First-principles data

Ca<sub>2</sub>Pt<sub>2</sub>Sn (C2/m), germanium substitutional on tin (GeSn), substituted fraction x = 1/6 | GGA-PBEsol | near-Fermi-level density of states (DOS, window half-width ≈ 0.4 eV): 0.459 states/eV per atom
Y<sub>2</sub>GaTe (R-3m) | GGA-PBEsol | near-Fermi-level density of states (DOS, window half-width ≈ 0.2 eV): 0.411 states/eV per atom | average v<sub>F</sub>: 5.245 10⁵ m/s | Hill-averaged shear modulus G<sub>H</sub>: 30.40 GPa | VRH-averaged elastic modulus E: 78.84 GPa | elastic stiffness c11: 100.2 GPa | elastic stiffness c12: 36.16 GPa